Crystal & Symmetry & Theory & Remark & Result \\
\hline
MgTi$_4$O$_9$ & No. 2 & HSE06 hybrid DFT & - & volume 10 A^3/atom \\
Tl$_2$MgSnTe$_4$ & No. 121 & r²SCAN+rVV10 & - & density 6.76 g/cm³; formation energy with respect to competing phases -12 meV per atom; cohesive energy (E$_{coh}$) 3.01 eV per atom \\
AgBiSnSe$_3$ & No. 156 & HSE06 hybrid DFT & without spin-orbit coupling & calculated bandgap energy 0.5 eV \\
WPt & Pmma & r2SCAN meta-GGA & - & ΔE$_f$ -0.2 eV per atom \\
ZnSi$_2$(10$\bar{1}$2) surface & No. 194 & r²SCAN+D4 & - & WF 4.2 eV \\
Y4Al2O & I4/mmm & r2SCAN meta-GGA & - & bulk modulus K 71 GPa \\
Au$_2$Zn$_3$ & No. 164 & r²SCAN+rVV10 & - & shear modulus G 23 GPa; E-modulus 66 GPa \\
ordered K$_2$AgIn$_{0.25}$Al$_{0.75}$As$_2$ & No. 111 & r²SCAN+rVV10 & - & volume 25 A^3/atom \\